Computed values

crystal  space group  case  method  remark  result  measured
Si-terminated IrSi(011) slab with S substituted at one Si site 1.5 Å below the surface  -  axes b < a < c, S relaxes off the site  rev-vdW-DF2  this method missed its lab check on pure metals  substitution energy (S taken from gaseous H2S minus H2, Si returned to solid Si) 1.31 eV  -
amorphous HfO2 film with TiN(001) top and bottom electrodes and 5.2 × 10¹⁴ cm⁻² of extra oxygen  -  N atom (bonded to 1 C at 1.37 Å, 2 Ti at 2.00 to 2.14 Å and 1 Hf at 2.44 Å; bonded to the added C; 1.2 Å outside the electrode's outer plane) at C on O's site (in the electrode's outer plane) in a stack  r²SCAN ΔSCF  atoms' shifts narrowly missed their lab check; one small model of the interface; the stack has a lower, rebuilt form; includes a wider rearrangement of the stack; atoms move off their sites  core-level N 1s binding-energy shift (relative to the same atom without the defect) 0.52 eV  -
α-cristobalite SiO2(101) surface with a single-silanol density of 4.9 nm⁻²  -  reaction O-AlMe(OiPr)* + H → O-AlMe* + iPrOH (ligand's removal by a hydrogen atom; following O-H* + AlMe2(OiPr) → O-AlMe(OiPr)* + CH4; the grafted Al is bonded to one O and one OH of the surface), 1.63 nm² cell  RPBE//r²SCAN+rVV10  not checked against measurements  activation barrier (from the adsorbed state) 0.68 eV; transition-state energy (relative to the separated reactants) 0.77 eV; reverse barrier (from the adsorbed products) 0.54 eV; overall barrier (largest rise from any state to a later one, desorption included) 0.77 eV  -
Si52N56H16 supercell representing Si-rich amorphous SiN:H with 13 at% H  -  reaction Si-N + HF → Si-F + H-N of one molecule with one Si-N bond, at one 1.71 Å bond picked as typical, with the attacked Si bonded to 1 H and 3 N, and the leaving N to 3 Si at angles of 115° and 118° to the bond  r²SCAN on r²SCAN+rVV10 geometries  not checked against measurements; the glass is a bond-switching model  energy of the molecule beside the bond before it reacts (relative to the free gas and the empty glass) 0.09 eV  -
Al3Ni  Pnma  Ni monovacancy (V_Ni)  PBEsol + dilute-defect thermodynamics  not checked against measurements  effective formation energy at low temperature (stoichiometric crystal) 1.05 eV  -
Ta(NH3)F2* → Ta(NH3)F* + F* on the N-terminated ε-TaN(10-11) surface  -  -  harmonic transition-state theory on RPBE//rev-vdW-DF2  -  log10 of the forward rate constant in s⁻¹ (200 °C) 4.3; log10 of the forward rate constant in s⁻¹ (300 °C) 5.9; log10 of the forward rate constant in s⁻¹ (400 °C) 7.0; log10 of the backward rate constant in s⁻¹ (300 °C, per site at unit coverages) 2.0  -
LiPt  P-6m2  -  hybrid DFT (HSE06)  not checked against measurements  ballistic conductance per area (across the (0001) plane) 0.256 ×10¹⁵ S/m²; ballistic conductance per area (across the (10-10) plane) 0.908 ×10¹⁵ S/m²; ballistic conductance per area (across the (11-20) plane) 0.956 ×10¹⁵ S/m²; ballistic conductance per area (across the (10-11) plane) 0.813 ×10¹⁵ S/m²; ballistic conductance per area (mean over all planes) 0.780 ×10¹⁵ S/m²  -
the gas-phase dissociative ionization e⁻ + Mo(O2CH) → Mo + O2CH⁺ (rearranged) + 2 e⁻  -  -  ωB97M-V//ωB97X-D3(BJ)  not checked against measurements  thermochemical threshold energy at 0 K 11.24 eV  -
Ni  Fm-3m  ferromagnetic  RPBE  -  net moment 0.66 μB per atom  saturation moment per atom = 0.6 μB (bulk)
gas-phase reaction AlH(N(CH3)2)2 → Al(N(CH3)2)2 + H  -  -  RPBE//PBE0-D3(BJ)  not checked against measurements  reaction enthalpy at 298 K 332.7 kJ/mol  -
antipolar Pbca phase of ZrO2 with 12.5% of the cations replaced by Ce, layer by layer, in adjacent cation planes normal to the b axis of the ferroelectric phase  -  stress-free, Zr28Ce4O64 cell  DFT (r2SCAN)  -  shortest edge of the pseudocubic cell 5.107 Å; middle edge of the pseudocubic cell 5.151 Å; longest edge of the pseudocubic cell 5.300 Å  -
O at the Σ17 (530)[001] STGB in bcc Mo  -  one solute atom per 0.87 nm²  DFT (r2SCAN)  only its sign was checked against measurements  Rice-Wang change in the work of separation per solute atom (negative if embrittling) (solute at its most stable site on either fracture surface) -2.32 eV; change in the work of separation per area (solute at its most stable site on either fracture surface) -0.43 J/m²  -